Computed values

- tetragonal ZnSnO2 [I4mm]: DD-r2SCANH theoretical band gap E_g 3.0 eV
- rocksalt strontia, (001)-plane biaxial strain: -0.8%: DFT-PBEsol lowest optical phonon frequency at Γ (imaginary shown as negative) 191.2 cm^-1, ⟨ε_∞⟩ 3.892, long-wavelength refractive index n_∞ averaged over polarisation directions 1.973, birefringence Δn (n_e − n_o) -0.003 [experiment: unstrained SrO (Fm-3m): electronic permittivity = 3.31 (square of refractive index, labelled sodium D line), refractive index = 1.802 (extrapolated to infinite wavelength)]
- monoclinic Ga2InNSb2 [Cm]: DFT-r2SCAN theoretical band gap E_g 0.0 eV
- hexagonal Sc2Sn [P63/mmc]: optB88-vdW volume per atom 22 Å³ per atom
- orthorhombic BaMg2SeS2 [Immm], uniaxial strain ∥ [001]: -1.5%: PET-OMat-S+D3(BJ) (machine-learned potential) energy relative to the unstrained structure 1.486 meV per atom, uniaxial stress (tension positive) -1.358 GPa
- CdZn3SSe3 [P3m1], on the lattice of MgZn3SSe3: DFT-PBEsol lowest optical phonon frequency at Γ (imaginary shown as negative) 30.92 cm^-1
- rhombohedral Lu2AsBi [R-3m], using the La2AsBi cell parameters: DFT-r2SCAN mean nearest-neighbour (NN) spacing 3.170 Å, mean bond length between the Lu site and its 6 nearest neighbours 3.216 Å
- ZrSSe [P21/m], -0.75% biaxial strain in the (100) plane: HSE06+D3 first-shell Se bond distance (max.) 2.686 Å, strain along the (100) plane normal 0.298 %
- HgO [P3221], +4.5% biaxial strain in the (11-20) plane: HSE06+D3(BJ) lowest optical phonon frequency at Γ (imaginary shown as negative) 31.18 cm^-1
- cubic BaSrZnMoO6 [F-43m]: DFT-PBEsol static relative permittivity 56
- hexagonal titanium monoselenide [P-6m2]: DFT-HSE06 electronic density of states near the Fermi level (within about 0.2 eV) 0.119 states/eV per atom
- orthorhombic YAgSe2 [P212121]: DFT-HSE06 lowest optical phonon frequency at Γ (imaginary shown as negative) 29.19 cm^-1
- tetragonal CsCdTlF4 [I4mm]: DFT-HSE06 electron effective mass m* 0.58 mₑ
- trigonal Ga4N3As [P3m1], uniaxial strain ∥ [1-100]: +3%: MVS electronic density of states near the Fermi level (within about 0.2 eV) 0.055 states/eV per atom
- ZnSnBi2 [R3m]: DFT-r2SCAN volume per atom 34 Å³ per atom
- TaFeRh2 [P4/mmm]: DFT-PBEsol lowest optical phonon frequency at Γ (imaginary shown as negative) 139.6 cm^-1